We ran RPBE on a (110)-oriented MnSb₄ surface (C2/m) (d_slab = 7.9 Å) (remark: doubtful: it includes the strain energy of another functional's geometry) and found that its specific surface energy is 0.49 J/m².
We ran PBE0 on a neutral O vacancy (4-fold site) in monoclinic HfO₂ (P2₁/c) (24-atom host supercell) (remark: doubtful) and found that its calculated max. energy gap near E_F is 3.103 eV. Measurements on undoped HfO2 (monoclinic, P21/c) find a band gap of 6.0 eV (approximate).
We ran DFT-PBE on a (112̄0)-oriented Al₂PSb surface (R3m) (d_slab = 12.4 Å) and found that its specific surface energy is 0.51 J/m².
When a (100)-oriented rutile TiO₂ surface (d_slab = 11.5 Å) is calculated with MACE-MPA-0+D3(BJ) (machine-learned potential), the specific surface energy is 1.05 J/m². Experiment gives TiO2 (rutile, P42/mnm) a mean surface energy of 2.2 J/m² (surface enthalpy).
We ran BLYP on the (100) surface of WMoGe2Si2 (C2/m) (16.2 Å film) (remark: doubtful: it includes the strain energy of another functional's geometry) and found that its specific surface energy is 1.05 J/m².
When TaTiC₂ (R3̄m) is calculated with DFT (r2SCAN) (remark: doubtful: it includes the strain energy of another functional's geometry), the heat of formation is -0.92 eV per atom.
When GeSi₁₁ (P1) is calculated with HSE06@PBE, the calculated band gap is 1.15 eV.
When Ru3Ga4 (P-1) (under -0.5% of biaxial strain in the (100) plane) is calculated with DFT-PBEsol, the average DOS within approximately ±0.4 eV of the Fermi level is 0.717 states/eV per atom.
When a (001)-oriented Cr₂TiSi₆ surface (C222) (d_slab = 12.7 Å) is calculated with rVV10 (remark: doubtful: it includes the strain energy of another functional's geometry), the specific surface energy is 2.07 J/m².
When a (112̄0)-oriented GeSi₃ surface (R3m) (H-passivated thin film, t = 7.8 Å) is calculated with DFT-PBE, the ionization energy is 4.70 eV.
We ran HSE06@PBE on Sn₂SeS₃ (R3̄m) and found that its calculated max. energy gap near E_F is 1.455 eV and its calculated energy separation between the highest filled and lowest empty states is 1.455 eV.
When a (001)-oriented MoSi2-type AlAu₂ surface (d_slab = 17.5 Å) is calculated with DFT-PBEsol, the average DOS within approximately ±0.2 eV of the Fermi level is 0.252 states/eV per atom.